Computed values

With revTPSS, we obtain for Zr<sub>2</sub>Cu<sub>3</sub>AgSn<sub>4</sub> (C222, No. 21) (remark: doubtful: it includes the strain energy of another functional's geometry) a formation energy from the elements of -0.09 eV atom⁻¹.

With SevenNet-0 (machine-learned potential), we obtain for Fe<sub>2</sub>Ge<sub>4</sub>SeTe<sub>5</sub> (C2/m, No. 12) (remark: without LO-TO splitting) a maximum zone-center phonon frequency (no LO-TO splitting) of 198 1/cm.